Computed values

tin(II) bromide (10-10) surface (space group P6_3/m, No. 176), 14.3 Å thick by HSE => theoretical minimum direct energy gap 3.342 eV; vs observed: bulk SnBr2 (Pnma): band gap = 3.4 eV
Ti2TaNbAl10Hg2 (space group Pmm2, No. 25), distant pair by r²SCAN => density of states N(E) averaged over approximately E_F ± 0.4 eV 0.462 states/eV per atom, pair interaction energy E_int (negative values indicate attraction) -0.780 eV
Ta3MoIr8Co4 (space group Cm) by r²SCAN => density of states N(E) averaged over approximately E_F ± 0.4 eV 0.580 states/eV per atom, energy relative to the composition-weighted average of TaIr2Co and MoIr2Co in their Ama2 forms -5.500 meV/atom
K2CuO2, (110) thin film, thickness ≈ 11 Å, indices referred to the ordered cell by LDA (remark: doubtful: the run may have ended in a false, metastable or unconverged electronic or spin state) => density of states N(E) averaged over approximately E_F ± 0.2 eV 1.578 states/eV per atom, maximum local spin moment 0.003 μ_B
Ru2AlP (100) surface (space group Cmcm, No. 63), 6.1 Å thick by HSE (remark: doubtful: it includes the strain energy of another functional's geometry) => surface energy 2.25 J m-2
CrIr2 (space group P-62m, No. 189) by r²SCAN (remark: doubtful: it includes the strain energy of another functional's geometry) => ΔE_f -0.05 eV per atom
TaMoS4 (space group R3m, No. 160), H_i[0], 24 atoms per supercell by vdW-DF-C09 => density of states N(E) averaged over approximately E_F ± 0.4 eV 0.246 states/eV per atom
Ga4TeSeS2 (space group Pm, No. 6), atomically thin sheet, 3-layer-thick film by mTASK (remark: doubtful) => electron affinity (EA) 2.72 eV
TlInF3 (space group C2/m, No. 12) by GGA-PBEsol (remark: without LO-TO splitting) => highest optical phonon frequency at Γ 395 cm⁻¹
ScHfN2 (11-20) surface (space group R-3m, No. 166), 7.9 Å thick by r2SCAN+SOC => density of states N(E) averaged over approximately E_F ± 0.2 eV 0.441 states/eV per atom
CrPdAg2 (space group P4/mmm) by GGA-PBEsol => transverse wave speed c_T in a polycrystalline solid 2.293 km/s, Debye temperature from elastic constants 306.5 K
Ti3Zn2Ga (space group P4/mmm) by LDA => density of states N(E) averaged over approximately E_F ± 0.2 eV 0.979 states/eV per atom